MgCu2Au6 in C2/m
functional: DFT (r2SCAN)
reflectance (450 nm): 51 %
reflectance (550 nm): 62 %
reflectance (633 nm): 81 %
reflectance (650 nm): 84 %

Pd5Zn2P in Pbam
functional: DFT (r2SCAN)
reflectance (450 nm): 51 %
reflectance (550 nm): 58 %
reflectance (633 nm): 59 %
reflectance (650 nm): 59 %

BaAg2Bi2 in P4/nmm
functional: r2SCAN+rVV10
reflectance (450 nm): 48 %
reflectance (550 nm): 45 %
reflectance (633 nm): 41 %
reflectance (650 nm): 41 %

La3RhPd2 in Cmmm
functional: DFT (r2SCAN)
reflectance (450 nm): 51 %
reflectance (550 nm): 56 %
reflectance (633 nm): 51 %
reflectance (650 nm): 50 %

Ta3Mo2Rh in Cmmm
functional: DFT (r2SCAN)
reflectance (450 nm): 59 %
reflectance (550 nm): 65 %
reflectance (633 nm): 63 %
reflectance (650 nm): 63 %

La2Pt6P in C2/m
functional: DFT (r2SCAN)
reflectance (450 nm): 46 %
reflectance (550 nm): 51 %
reflectance (633 nm): 55 %
reflectance (650 nm): 56 %

NbNiPt5 in P4/mmm
functional: DFT (r2SCAN)
reflectance (450 nm): 65 %
reflectance (550 nm): 58 %
reflectance (633 nm): 55 %
reflectance (650 nm): 54 %

CaIr3B2 in P6/mmm
functional: DFT (r2SCAN)
reflectance (450 nm): 44 %
reflectance (550 nm): 47 %
reflectance (633 nm): 43 %
reflectance (650 nm): 41 %

Nb8Pd in I4/mmm
functional: DFT (r2SCAN)
reflectance (450 nm): 57 %
reflectance (550 nm): 63 %
reflectance (633 nm): 66 %
reflectance (650 nm): 66 %

CaZrZn17 in R3m
functional: DFT (r2SCAN)
reflectance (450 nm): 64 %
reflectance (550 nm): 59 %
reflectance (633 nm): 60 %
reflectance (650 nm): 60 %

CaCuAgGa2 in I-4m2
functional: DFT (r2SCAN)
reflectance (450 nm): 57 %
reflectance (550 nm): 69 %
reflectance (633 nm): 73 %
reflectance (650 nm): 72 %

Sc8Ge3PSe4 in R-3m
functional: DFT (r2SCAN)
reflectance (450 nm): 36 %
reflectance (550 nm): 40 %
reflectance (633 nm): 44 %
reflectance (650 nm): 44 %